Calculated properties

* non-crystalline InGaZnO4 formed by cooling at 3 kelvin per picosecond, In atom (neighbours O at 2.05, 2.10, 2.12, 2.15 and 2.25 Å; nearest metal Ga at 3.02 Å; 2.12 Å from the defect) at an O vacancy (charge +2; the missing O was bonded to 1 In, 1 Ga and 2 Zn; nearest metals Ga at 1.9 Å, In at 2.1 Å, Zn at 2.5 Å, Zn at 2.5 Å and In at 3.7 Å): r2SCAN (remark: such values missed their lab check, which had only other elements; a learned potential made the glass) ¹¹⁵In NQCC (C_Q) -113 MHz, electric-field-gradient (EFG) asymmetry η 0.42